1. SrGeIrO6 (space group No. 149): r²SCAN energy gain of the lowest magnetic state found (collinear or noncollinear) over the trial's own order 6.5 meV per magnetic atom, energy lowering due to spin noncollinearity with the structure frozen 5.8 meV per magnetic atom, spin-spin angle θij of the nearest noncollinear pair 120 degrees, energy lowering from the most stable collinear to a non-collinear spin structure 5.5 meV per magnetic atom, stabilisation energy of non-coplanar magnetic order with respect to the lowest-energy planar or collinear order 0.0 meV per magnetic atom, magnetisation μ₀M with spins free to rotate 0.00 T
2. Ti2OsO6 (space group No. 31): r2SCAN+U energy gain of the lowest magnetic state found (collinear or noncollinear) over the trial's own order 0.0 meV per magnetic atom, energy lowering due to spin noncollinearity with the structure frozen 0.0 meV per magnetic atom, energy lowering from the most stable collinear to a non-collinear spin structure 0.0 meV per magnetic atom, stabilisation energy of non-coplanar magnetic order with respect to the lowest-energy planar or collinear order 0.0 meV per magnetic atom, stabilization energy of the lowest collinear or noncollinear state relative to the ferromagnet 32 meV per magnetic atom, magnetisation μ₀M with spins free to rotate 0.00 T
3. CuCd3Os4O13F (space group No. 8): r2SCAN+U energy gain of the lowest magnetic state found (collinear or noncollinear) over the trial's own order 10.5 meV per magnetic atom, energy lowering due to spin noncollinearity with the structure frozen 14.4 meV per magnetic atom, energy lowering from the most stable collinear to a non-collinear spin structure 0.0 meV per magnetic atom, stabilisation energy of non-coplanar magnetic order with respect to the lowest-energy planar or collinear order 0.0 meV per magnetic atom, magnetisation μ₀M with spins free to rotate 0.00 T, net magnetisation per magnetic atom with non-collinear spins allowed 0.02 μB
4. AgFe2OF5 (space group No. 51): r2SCAN+U energy gain of the lowest magnetic state found (collinear or noncollinear) over the trial's own order 0.0 meV per magnetic atom, energy lowering due to spin noncollinearity with the structure frozen 0.0 meV per magnetic atom, energy lowering from the most stable collinear to a non-collinear spin structure 0.0 meV per magnetic atom, stabilisation energy of non-coplanar magnetic order with respect to the lowest-energy planar or collinear order 0.0 meV per magnetic atom, stabilization energy of the lowest collinear or noncollinear state relative to the ferromagnet 183 meV per magnetic atom, magnetisation μ₀M with spins free to rotate 0.00 T